compound  space group  method  relative coherence contribution to the lattice thermal conductivity at 300 K (BTE, r2SCAN) [%]  r2SCAN BTE mode-averaged phonon linewidth normalized by frequency at 300 K [%]
Y4Ga2O  P2_1/m, monoclinic  Boltzmann equation in r²SCAN  6.46  1.63